First-principles data

Within LDA, Cu8As (#139) is found to have a theoretical E_gap of 0.00 eV.
Within HISS, a (001) slab of HgMgO2 (#15) (8.0 Å thick layer) is found to have a theoretical E_gap of 4.57 eV.
In2GaP2Sb (I-4m2) was studied in HSE06, where its theoretical E_gap equals 0.77 eV.
CuAgAsO4 (#82) was studied in HSE06 (remark: doubtful: it relaxed to a cell whose proportions differ from the given one's by over 8%), where its theoretical E_gap equals 2.75 eV.
Within HISS, a (11-20) slab of AuMg2Ba (#160) (4.8 Å thick layer) is found to have a theoretical E_gap of 0.00 eV.
Within HSEsol, a (010) slab of TlF3 (#62) (10.6 Å thick layer) is found to have a theoretical E_gap of 3.39 eV.
Within HSE06, CuBaF6 (#166) is found to have a theoretical E_gap of 0.00 eV.
Within r2SCAN+SOC, a (110) slab of Pt8Sb (#139) (11.9 Å thick layer) is found to have a theoretical E_gap of 0.00 eV.
The (110) surface of Ti2WRu (P4/mmm) (10.9 Å film) was studied in MS0, where its theoretical E_gap equals 0.00 eV.
Within BLYP, Hf3Cu5 (P4/mmm) is found to have a theoretical E_gap of 0.00 eV.
The (001) surface of LuAlO3 (Pnma) (5.1 Å film) was studied in HSEsol, where its theoretical E_gap equals 4.96 eV.
Within HSE06, a (11-20) slab of PdPtSrO6 (#149) (5.2 Å thick layer) is found to have a theoretical E_gap of 1.68 eV.